First-principles data

LuSbO₄ (space group I4₁/a); r²SCAN; electron band mass 0.37 m_e
ZnCd3C4N8 (space group R-3m); PET-OMAD-S (machine-learned potential); Θ_D (elastic) 335.4 K
MgB2Se3S (space group Cm); PBEsol; mean electronic dielectric constant ε_∞ 6.726; zero-frequency electronic refractive index (directional average) 2.593
InAl2P3 (space group Imm2), +2.4% biaxial strain in the (001) plane, other dimensions held; TASK; calculated minimum direct energy gap 2.656 eV